DFT results

DFT-r2SCAN predicts that the F-for-O substitution in amorphous In-Ga oxide with 2 In to every 1 Ga (O site originally coordinated by Ga (1.81 Å) and two In (2.14 and 2.28 Å)) (remark: a learned potential made the glass; not checked against measurements; one site in one model; in a larger cell the conduction band may take its electrons) has a transition level ε(+/-) measured down from the CBM of -1.81 eV.

r2SCAN with semicore states predicts that an In atom (bonded to 6 O at 2.09 to 2.31 Å) in amorphous multicomponent oxide with In, Ga and Zn cations in a mole ratio of 10:1:1 (undefected host, quenched structure no. 4) (remark: such values missed their lab check, which had only other elements; a learned potential made the glass) has a ¹¹⁵In quadrupolar coupling constant C_Q of -238 MHz.

r2SCAN+rVV10 predicts that GaN:Ca,Si (25 and 25 cat%, respectively), layered hexagonal structure with the layers fixed flat (zero pressure, one Ga₂₄Ca₁₂Si₁₂N₄₈ SQS) has an effective coordination number around Ga of 3.5, a mean Ga bond length of 1.946 Å, an effective coordination number around Ca of 4.6, a mean Ca bond length of 2.309 Å, an effective coordination number around Si of 3.7 and a mean Si bond length of 1.763 Å.

PBEsol (partly with r2SCAN force constants) + T-matrix and Boltzmann transport predicts that Ga at the Ge position in zinc-blende Ge₀.₅Si₀.₅ (space group F4̄3m) (ordered host, 1×10²⁰ defects per cm³ in charge state -1, at 300 K, within the RTA, excluding free-carrier scattering) (remark: the same calculation in r2SCAN missed its lab check on dopants that give free carriers; the real, disordered material conducts heat much less well) has a phonon frequency f_50 at 50% of the accumulated κ_ph of 1.8 THz and a phonon mean-free-path threshold below which 50% of heat conduction occurs of 930 nm.

LAK + defect scattering theory predicts that Mg at the Co position in CoSi (space group P2₁3) (remark: not checked against measurements; only the initial slope, as a whole at.% may add far less; may not be converged with the cell's size) has a residual resistivity per atomic percent in the dilute limit of 957 μΩ cm per at.%.

detailed balance with unit sticking on RPBE//rev-vdW-DF2 predicts that CH₃NCH₂ adsorbed on the Si/Ti termination of Ti₅Si₃(0001) (remark: the same calculation in rev-vdW-DF2 missed its lab check on binding energies; its magnetic state may differ from rev-vdW-DF2's; the program warned about an electronic state) has a common logarithm of the desorption rate coefficient k_des in s⁻¹ at 200 °C of 1.5, a common logarithm of the desorption rate coefficient k_des in s⁻¹ at 300 °C of 4.4 and a common logarithm of the desorption rate coefficient k_des in s⁻¹ at 400 °C of 6.4.

DD-PBE0 on HSE06 geometries gives a missing O atom paired with a missing O atom in ordered Hf₀.₅Zr₀.₅O₂ (space group Pc) (polar orthorhombic phase, Hf and Zr in alternate (001) planes, charge +1, spin 1/2, on the O site with 1 Hf and 2 Zr at a mean 2.11 Å and the O site with 2 Hf and 2 Zr at a mean 2.19 Å, about C1 symmetry, nucleus: O with 2 Zr at 2.11 to 2.24 Å and 2 Hf at 2.20 to 2.24 Å, 4.54 Å from the atom with the most spin) an isotropic ¹⁷O HFCC of -8.56 MHz, an electron–nuclear dipolar coupling constant T for ¹⁷O (A∥ = A_iso + 2T) of -3.82 MHz, an eQV_zz/h at the ¹⁷O nucleus of -0.69 MHz and a Voronoi spin population of the atom of 0.055 electrons.

DFT-r2SCAN predicts that an O vacancy near the interface of Al2O3 on Ge(001) (3.5 Å into the amorphous Al2O3 from interface 1, the upper (001) face of Ge against Al2O3, at a site bonded to 3 Al) (remark: one site in one model; shallow levels aren't counted; includes a wider rearrangement of the stack; a lower structure may be missing) has a most stable charge state over the full Ge bandgap of 2 e.

r2SCAN+rVV10 predicts that monoclinic Hf₀.₅Zr₀.₅O₂, space group P21/c, with Ge substituted on 6.25% of the cation sublattice (Hf₁₅Zr₁₅Ge₂O₆₄ SQS supercell, one configuration, matched to the polar phase's (111) plane at +1% biaxial strain, own lowest-energy orientation) (remark: the monoclinic phase is strongly distorted) has a mean Born dynamical charge of Ge of 4.36 e, a mean Born dynamical charge of Hf of 5.23 e, a mean Born dynamical charge of Zr of 5.33 e and a mean Born dynamical charge of O of -2.61 e.

rev-vdW-DF2 predicts that an ordered monolayer of the phosphonic acid C11H25O3P (R-PO(OH)2 → RPO3H* + ½ H2, R = undecyl) on bare Co(0001) (4.76 molecules per nm², 1 per cell) has a number of gauche torsions along the tails, N_g of 0 per cell, an average number of bonds anchoring the adsorbate to the surface of 3 per molecule and a mean d(O_mol–Co_surf) of 2.14 Å.

B2GP-PLYP-D3(BJ)//ωB97X-D3(BJ) gives gaseous CoCp2 (name: bis(cyclopentadienyl)cobalt) (remark: not checked against measurements; a ground state's spin is unsure) an EA (vertical) of 0.51 eV and an adiabatic electron affinity (EA_a) of 0.86 eV.

DFT-r2SCAN predicts that the V_Si–H complex in Pd₂Si (space group P6̄2m) (energetically most favorable Si site) (remark: not checked against measurements) has a base-10 logarithm of the number of vacancies per host atom needed to bind half of the hydrogen atoms at 100 °C of -10.9, a base-10 logarithm of the number of vacancies per host atom needed to bind half of the hydrogen atoms at 400 °C of -6.2 and a base-10 logarithm of the number of vacancies per host atom needed to bind half of the hydrogen atoms at 800 °C of -4.0.

DFT-HSE06 gives Zn at the La position in A-type La₂O₃ (spin magnetic moments of 1 and 0 μB in charge states -2 and -3, respectively) (remark: one charge is never the lowest (negative U); such energies were too low in their lab check) a vertical electron photoionization energy of the defect in charge state -3 of 2.58 eV.

r2SCAN+rVV10 predicts that an unsupported (110) nanosheet comprising 8 cationic layers of m-HfO₂ (P21/c) (peroxide-type oxygen adsorption on both sides, 1 O per side per 38 Å² cell) (remark: not checked against measurements; the k-mesh can miss a band edge) has an IP (average of both sides) of 6.37 eV, an electron affinity averaged over both surfaces of 2.27 eV and a calculated band gap E_g (counting any surface states) of 4.09 eV.

r2SCAN on r2SCAN+rVV10 geometries predicts that an N atom (bonded to 2 H and C, and to Cu of the surface) of intact adsorbed MeNH2 on adsorbate-free Cu(111) (surface coverage 1.14 nm⁻²) has an atoms-in-molecules (AIM) charge on N in the ground state of -1.17 e, a final-state partial charge on N from Bader analysis, including the charge of the core hole of -1.27 e and a Bader electron gain ΔN of the adsorbate in response to core ionization (overestimates the transferred charge) of 0.44.

transition-state theory on r2SCAN+rVV10 predicts that the reaction OH* + PhSH → SPh* + H2O (PhSH = benzenethiol) on amorphous SiO₂ with 4.1 OH/nm² (10 Pa gas pressure, 1.45 nm² cell) (remark: this method missed its lab check on sticking probabilities; one patch of a glass that a learned potential made; the slab has a lower form) has a base-10 logarithm of the per-site net rate in s⁻¹ at 150 °C, assuming no competing reactions of -13.6, a base-10 logarithm of the per-site net rate in s⁻¹ at 250 °C, assuming no competing reactions of -11.4, a base-10 logarithm of the per-site net rate in s⁻¹ at 350 °C, assuming no competing reactions of -10.0 and a base-10 logarithm of the per-site net rate in s⁻¹ at 450 °C, assuming no competing reactions of -8.9.